Simulation summary

Task: estimate the GGA-PBE result for hexagonal Ir4 Pd1 Si1 (space group #187).
Answer: ρ_calc 17.29 g/cm³, average nearest-neighbor distance 2.551 Å, lattice parameter a 4.321 Å, unit-cell edge length c 5.364 Å and mean radius of the first coordination shell around the iridium site 2.768 Å

Q: What does GGA-PBEsol give for wurtzite BP?
A: The ρ_calc is 3.003 g/cm³, the average nearest-neighbor distance is 1.952 Å, the lattice parameter a is 3.180 Å, the unit-cell edge length c is 5.275 Å and the B-site bond length averaged over the 4 nearest neighbours is 1.958 Å.
In the lab, BP (cubic, F-43m) shows a density of 2.9 g/cm³ (298 K).

Q: What does GGA-PBEsol give for monoclinic B8 Mn1 W1 (space group #10)?
A: The ρ_calc is 6.872 g/cm³, the average nearest-neighbor distance is 1.825 Å, the lattice parameter a is 4.790 Å, the unit cell dimension b is 2.950 Å, the unit-cell edge length c is 5.563 Å and the cell angle beta (conventional cell) is 90.05 °.

Q: What does GGA-PBEsol give for Al4PAs2Sb (space group Cm)?
A: The ρ_calc is 3.590 g/cm³, the average nearest-neighbor distance is 2.443 Å, the lattice parameter a is 13.48 Å, the unit cell dimension b is 4.066 Å, the unit-cell edge length c is 7.037 Å and the cell angle beta (conventional cell) is 100.1 °.